Simulation summary

- alpha-quartz SiO2 (#154), Li_i–C_Si center, charge 0, C1 symmetry, local vibrational mode: the highest of 3, mainly a stretch of O-C: r²SCAN (remark: its lab check passed, but had no case like this) Δω_harm (¹²C→¹³C at defect C) -19.0 cm-1, harmonic isotopic shift on replacing ¹⁶O with ¹⁸O at a site 1.33 Å from the defect's C -32.1 cm-1
- wurtzite GaN, H_i–Si_Ga center, charge 0, Cs symmetry, local vibrational mode: the 10th highest of 11, in a phonon gap: r²SCAN (remark: its lab check passed, but had no case like this) change in harmonic wavenumber when the defect's silicon-28 atom is replaced by silicon-30 -6.2 cm-1
- diamond cubic Si (Fd-3m), Ge on Si's site next to interstitial C, charge 0, Cs symmetry, local vibrational mode: the highest of 2: r²SCAN Δω_harm (¹²C→¹³C at defect C) -30.2 cm-1
- m-HfO2, N_i–Zr_Hf center, charge +2, C1 symmetry, local vibrational mode: the 2nd highest of 2, an asymmetric O-N-O stretch: r²SCAN (remark: its lab check passed, but had no case like this) harmonic ¹⁴N → ¹⁵N isotope shift for the defect N atom -18.5 cm-1
- alpha-Al2O3, H_i–Zn_Al center, charge 0, C1 symmetry, local vibrational mode: the 2nd highest of 3, a bend or wag of H across its bond to O: r²SCAN H→D isotope shift of the defect's harmonic vibrational frequency -351.8 cm-1, harmonic H/D frequency ratio with the defect's H replaced by D 1.376
- 4H-SiC (#186), B_Si–Al_Si center, 4H polytype, charge 0, Cs symmetry, local vibrational mode: the 2nd highest of 3, in a phonon gap: r²SCAN (remark: its lab check passed, but had no case like this; the structure may be metastable in r2SCAN) ¹¹B→¹⁰B isotope shift of the harmonic frequency for the defect's B atom 3.7 cm-1, ¹²C→¹³C isotope shift of the harmonic frequency for one C atom 1.68 Å from the defect's B -10.4 cm-1